DFT results

α-silicon nitride
functional: GGA-PBEsol
lattice parameter a: 7.795 angstrom
c: 5.650 angstrom
ρ_calc: 3.134 g/cm³
mean nearest-neighbor separation: 1.737 angstrom
minimum first-shell distance around N: 1.731 angstrom
largest N–ligand distance in the first coordination shell: 1.758 angstrom
experiment: a = 7.748, c = 5.618 Å (α, 298 K), density = 3.19 g/cm³ (α)